Simulation summary

With PBE0, we obtain for Ta3NbN4O4 (C2) (remark: doubtful: it includes the strain energy of another functional's geometry) an energy of mixing from TaNO and NbNO in the I41md structure of 0.084 meV/atom.